First-principles data

formula  space group  case  theory  remark  specific surface energy [J/m^2]
hexagonal Rb2NaP  No. 194  (10-10) facet, 13.7 Å thick film  HSE  doubtful: it includes the strain energy of another functional's geometry  0.40
FeSeO4  Pmn21  (100) surface, 11.9 Å film  HSE  not the ground state  0.34
monoclinic Zr2IrZn  No. 11  (010) facet, 4.3 Å thick film  MACE-MPA-0 (machine-learned potential)  -  1.54
tetragonal Mn3Fe3Ni4  No. 123  (110) facet, 3.5 Å thick film  HSE  doubtful: it includes the strain energy of another functional's geometry  1.03
Ni4Au2Si7  C2/m  (001) surface, 14.9 Å film  rMS-RPBEl  doubtful: it includes the strain energy of another functional's geometry  1.84
hexagonal Ca6AuSb2  No. 189  (10-10) facet, 7.1 Å thick film  HSE  doubtful: it includes the strain energy of another functional's geometry  0.58
tetragonal Sc2Ti2Sn2O  No. 139  (100) facet, 4.1 Å thick film  MACE-MPA-0 (machine-learned potential)  -  1.19
rhombohedral Mg2YCu2Ge2  No. 166  (11-20) facet, 6.3 Å thick film  DFT-LDA  doubtful: it includes the strain energy of another functional's geometry  1.31